Calculated properties

szomolnokite (FeSO4·H2O) [C2/c, No. 15], T/K = 300; r²SCAN+U; lattice component of thermal conductivity (κ_l) 3.3 W/m·K; isotopically pure lattice thermal conductivity 3.4 W/m·K; lattice thermal conductivity including grain-boundary scattering (100 nm grains) 2.8 W/m·K; phonon thermal diffusivity 1.4 mm²/s; anharmonic phonon linewidth as a percentage of phonon frequency (weighted by heat capacity) 2.7
ABW-type CsAlSiO4, T/K = 300; r²SCAN; κ_L along a 1.1 W/m·K; κ_lat (b axis) 2.8 W/m·K; κ_ph ∥ c 2.9 W/m·K
CrNb3(PO4)6 [R3, No. 146], T/K = 300; r²SCAN+U; lattice component of thermal conductivity (κ_l) 1.9 W/m·K; isotopically pure lattice thermal conductivity 1.9 W/m·K; lattice thermal conductivity including grain-boundary scattering (100 nm grains) 1.7 W/m·K; phonon thermal diffusivity 1.0 mm²/s; anharmonic phonon linewidth as a percentage of phonon frequency (weighted by heat capacity) 2.4
Li2C2N8·2H2O [P-1, No. 2], T/K = 300; r²SCAN+rVV10; κ_L along a 8.0 W/m·K; κ_lat (b axis) 10 W/m·K; κ_ph ∥ c 5.3 W/m·K
K2Pd(SO4)2 [P-1, No. 2], T/K = 300; r²SCAN; lattice component of thermal conductivity (κ_l) 1.4 W/m·K; isotopically pure lattice thermal conductivity 1.4 W/m·K; lattice thermal conductivity including grain-boundary scattering (100 nm grains) 1.2 W/m·K; phonon thermal diffusivity 0.81 mm²/s; anharmonic phonon linewidth as a percentage of phonon frequency (weighted by heat capacity) 3.7
CaCuP4O12 [C2/c, No. 15], T/K = 300; r²SCAN; κ_lat (b axis) 2.1 W/m·K
Sr(N3)2 [Fddd, No. 70], T/K = 300; r²SCAN; lattice component of thermal conductivity (κ_l) 2.5 W/m·K; isotopically pure lattice thermal conductivity 2.5 W/m·K; lattice thermal conductivity including grain-boundary scattering (100 nm grains) 2.1 W/m·K; phonon thermal diffusivity 1.3 mm²/s; anharmonic phonon linewidth as a percentage of phonon frequency (weighted by heat capacity) 2.7
cubic Ca3N2, T/K = 300; r²SCAN; lattice component of thermal conductivity (κ_l) 6.8 W/m·K; lattice thermal conductivity including grain-boundary scattering (100 nm grains) 4.3 W/m·K; phonon thermal diffusivity 3.6 mm²/s
dehydroxylated pyrophyllite (Al2Si4O11) [P-1, No. 2], T/K = 300; r²SCAN+rVV10; lattice component of thermal conductivity (κ_l) 9.3 W/m·K; isotopically pure lattice thermal conductivity 9.3 W/m·K; lattice thermal conductivity including grain-boundary scattering (100 nm grains) 7.7 W/m·K; phonon thermal diffusivity 4.8 mm²/s; anharmonic phonon linewidth as a percentage of phonon frequency (weighted by heat capacity) 1.6
NdTa7O19 [P-6c2, No. 188], T/K = 300; r²SCAN; κ_L along a 1.3 W/m·K; κ_lat (b axis) 1.3 W/m·K; κ_ph ∥ c 3.6 W/m·K
Y3Al3Cr2O12 [Ia-3d], at 300 K; r²SCAN+U; lattice component of thermal conductivity (κ_l) 10 W/m·K; lattice thermal conductivity including grain-boundary scattering (100 nm grains) 4.9 W/m·K; phonon thermal diffusivity 3.8 mm²/s
Nd3Au3Sb4 [I-43d, No. 220], T/K = 300; r²SCAN+rVV10; lattice component of thermal conductivity (κ_l) 1.8 W/m·K; isotopically pure lattice thermal conductivity 1.8 W/m·K; lattice thermal conductivity including grain-boundary scattering (100 nm grains) 1.1 W/m·K; phonon thermal diffusivity 1.1 mm²/s; constant-volume heat capacity 1.61 MJ/(m³ K); anharmonic phonon linewidth as a percentage of phonon frequency (weighted by heat capacity) 1.3
UB2O6 [C2/c, No. 15], T/K = 300; r²SCAN+rVV10; κ_L along a 4.7 W/m·K; κ_lat (b axis) 10 W/m·K; κ_ph ∥ c 2.3 W/m·K
NaPO3 [P-1], at 300 K; r²SCAN; lattice component of thermal conductivity (κ_l) 2.0 W/m·K; isotopically pure lattice thermal conductivity 2.0 W/m·K; lattice thermal conductivity including grain-boundary scattering (100 nm grains) 1.8 W/m·K; phonon thermal diffusivity 0.91 mm²/s; anharmonic phonon linewidth as a percentage of phonon frequency (weighted by heat capacity) 3.2
Y3Ga5O12 [Ia-3d], at 600 K; r²SCAN; lattice component of thermal conductivity (κ_l) 4.5 W/m·K; isotopically pure lattice thermal conductivity 4.5 W/m·K; lattice thermal conductivity including grain-boundary scattering (100 nm grains) 3.1 W/m·K; phonon thermal diffusivity 1.4 mm²/s; constant-volume heat capacity 3.31 MJ/(m³ K); anharmonic phonon linewidth as a percentage of phonon frequency (weighted by heat capacity) 4.0
MnP2O6 [C2/c], at 300 K; r²SCAN+U; κ_lat (b axis) 1.3 W/m·K; κ_ph ∥ c 1.2 W/m·K
CuB2S4O16 [P-1, No. 2], T/K = 300; r²SCAN; lattice component of thermal conductivity (κ_l) 2.1 W/m·K; isotopically pure lattice thermal conductivity 2.1 W/m·K; lattice thermal conductivity including grain-boundary scattering (100 nm grains) 1.8 W/m·K; phonon thermal diffusivity 1.1 mm²/s; anharmonic phonon linewidth as a percentage of phonon frequency (weighted by heat capacity) 2.0
SrMgCr(PO4)2 [P-1, No. 2], T/K = 300; r²SCAN+U; κ_lat (b axis) 2.4 W/m·K
serrabrancaite (MnPO4·H2O), T/K = 300; r²SCAN+U; κ_L along a 9.4 W/m·K; κ_lat (b axis) 9.6 W/m·K; κ_ph ∥ c 6.6 W/m·K
β-Cu2V2O7 [C2/c, No. 15], T/K = 300; r²SCAN; lattice component of thermal conductivity (κ_l) 2.5 W/m·K; isotopically pure lattice thermal conductivity 2.5 W/m·K; lattice thermal conductivity including grain-boundary scattering (100 nm grains) 2.1 W/m·K; phonon thermal diffusivity 1.1 mm²/s; anharmonic phonon linewidth as a percentage of phonon frequency (weighted by heat capacity) 3.1
berlinite (AlPO4) [P3121], at 600 K; r²SCAN; lattice component of thermal conductivity (κ_l) 3.1 W/m·K; isotopically pure lattice thermal conductivity 3.1 W/m·K; lattice thermal conductivity including grain-boundary scattering (100 nm grains) 2.7 W/m·K; phonon thermal diffusivity 1.1 mm²/s; anharmonic phonon linewidth as a percentage of phonon frequency (weighted by heat capacity) 3.1
CsZr2(AsO4)3 [R-3c, No. 167], T/K = 300; r²SCAN; lattice component of thermal conductivity (κ_l) 1.6 W/m·K; isotopically pure lattice thermal conductivity 1.6 W/m·K; phonon thermal diffusivity 0.84 mm²/s; anharmonic phonon linewidth as a percentage of phonon frequency (weighted by heat capacity) 3.3
LiLa(CO3)2 [C2/c, No. 15], T/K = 600; r²SCAN; lattice component of thermal conductivity (κ_l) 1.6 W/m·K; isotopically pure lattice thermal conductivity 1.6 W/m·K; lattice thermal conductivity including grain-boundary scattering (100 nm grains) 1.5 W/m·K; phonon thermal diffusivity 0.54 mm²/s; anharmonic phonon linewidth as a percentage of phonon frequency (weighted by heat capacity) 5.3
LiHSeO3 [P212121, No. 19], T/K = 300; r²SCAN; κ_L along a 1.6 W/m·K; κ_lat (b axis) 2.2 W/m·K; κ_ph ∥ c 1.5 W/m·K